Calculated properties

Task: estimate the r²SCAN result for Ca2La3Si3O13 [P63/m].
Answer: ΔE to next VB (same spin) 0.00 eV and depth of the opposite-spin valence-band top below the VBM 0.03 eV

Task: estimate the r²SCAN+U result for trigonal nickel niobate [No. 150].
Answer: ΔE to next VB (same spin) 0.00 eV

Q: What does r²SCAN+rVV10 give for monoclinic Cs₂NpPb₂S₆ [No. 12]?
A: The ΔE to next VB (same spin) is 0.08 eV.

Task: estimate the r²SCAN+rVV10 result for Na4Y3UTe8 [R-3m].
Answer: ΔE to next VB (same spin) 0.00 eV

Q: What does r²SCAN give for monoclinic Ba₂K₃O₆Pu [No. 12]?
A: The ΔE to next VB (same spin) is 0.00 eV.

Task: estimate the r²SCAN result for triclinic F₈IrLi₂Sr [No. 2].
Answer: ΔE to next VB (same spin) 0.04 eV

Task: estimate the r²SCAN result for tetragonal AuO₆PuRb₂ [No. 139].
Answer: ΔE to next VB (same spin) 0.09 eV

Task: estimate the r²SCAN+U+rVV10 result for NiOF3 [P-1].
Answer: ΔE to next VB (same spin) 0.01 eV

Task: estimate the r²SCAN result for RbYb(SO4)2 [P2/c].
Answer: ΔE to next VB (same spin) 0.00 eV and depth of the opposite-spin valence-band top below the VBM 0.13 eV

Task: estimate the r²SCAN+U+rVV10 result for orthorhombic thallium manganese chloride [No. 62].
Answer: ΔE to next VB (same spin) 0.02 eV

Q: What does r²SCAN+U give for Li2MgMnBr6 [R3]?
A: The ΔE to next VB (same spin) is 0.00 eV.

Q: What does r²SCAN+U give for rhombohedral Ba₂CoLa₂O₁₂Te₂ [No. 148]?
A: The ΔE to next VB (same spin) is 0.01 eV.

Q: What does r²SCAN+U give for monoclinic iron(II) molybdate [No. 5]?
A: The ΔE to next VB (same spin) is 0.02 eV.

Task: estimate the r²SCAN result for stringhamite (CaCuSiO₄·H₂O).
Answer: ΔE to next VB (same spin) 0.00 eV

Task: estimate the r²SCAN+U result for orthorhombic Bi₂MoO₈Sb [No. 65].
Answer: ΔE to next VB (same spin) 0.02 eV

Q: What does r²SCAN give for PuSeF [P21/m]?
A: The ΔE to next VB (same spin) is 0.37 eV.